{"formula": "clean (111) surface of copper", "case": "reaction Hf(NMe2)4 → Hf(NMe2)3* + NMe2* (Hf(NMe2)4 = tetrakis(dimethylamido)hafnium) at a full inhibitor layer of pyrrole (bound by pyrrole → C4H4N* + ½ H2; 4.0 per nm²), less one molecule per cell,, 1.48 nm² cell, gas at 10 Pa", "xc": "transition-state theory on optB88-vdW//r²SCAN+rVV10", "remark": "not checked against measurements; from a constrained structure, not a true saddle; the inhibitors move aside, over an unknown barrier; with estimated vibrations", "log10[k(250 °C)/s⁻¹] for the adsorbed precursor state reacting": 9.3}
{"formula": "clean (110) surface of tungsten", "case": "reaction HfCl4 → HfCl3* + Cl* at a full inhibitor layer of butyltrihydroxysilane (bound by Si(nBu)(OH)3 → SiC4H11O3* + ½ H2; 5.4 per nm²), 1.48 nm² cell, gas at 10 Pa", "xc": "transition-state theory on optB88-vdW//r²SCAN+rVV10", "remark": "not checked against measurements; from a constrained structure, not a true saddle; the inhibitors move aside, over an unknown barrier; the top may be a constrained point on the way into the layer; with estimated vibrations", "log10[k(250 °C)/s⁻¹] for the adsorbed precursor state reacting": -22.0}
{"formula": "a-Si3N4 with 4.3 NH2/nm² and 4.3 NH/nm²", "case": "reaction N-H* + HfCp(NMe2)3 → N-Hf(C5H5)(NMe2)2* + HNMe2 (HfCp(NMe2)3 = (cyclopentadienyl)tris(dimethylamido)hafnium) at a full inhibitor layer of benzotriazole (bound by benzotriazole + NH2* → C6H4N3* + NH3; 3.4 per nm²), 1.16 nm² cell, gas at 10 Pa", "xc": "transition-state theory on rev-vdW-DF2//r²SCAN+rVV10", "remark": "not checked against measurements; from a constrained structure, not a true saddle; its edge-sharing tetrahedra may be unusually reactive; one patch of a glass that a learned potential made; the slab has a lower form; with estimated vibrations", "log10[k(250 °C)/s⁻¹] for the adsorbed precursor state reacting": -43.3}
{"formula": "methylated amorphous SiO2 (a model of SiOCH), with 2.8 Si-CH3 and 1.4 OH per nm²", "case": "reaction O-H* + Ru(dmbd)(CO)3 → O-Ru(CO)3(dmbd·H)* (Ru(dmbd)(CO)3 = tricarbonyl(2,3-dimethylbutadiene)ruthenium) at a full inhibitor layer of (dimethylamino)trimethylsilane (bound by SiMe3(NMe2) + H* → SiC3H9* + C2H7N; 0.7 per nm²), 1.45 nm² cell, gas at 10 Pa", "xc": "transition-state theory on HSE06-D3(BJ)//r²SCAN+rVV10", "remark": "not checked against measurements; an unconfirmed saddle; one patch of a glass that a learned potential made; the slab may have a lower form; with estimated vibrations", "log10[k(250 °C)/s⁻¹] for the adsorbed precursor state reacting": -6.3}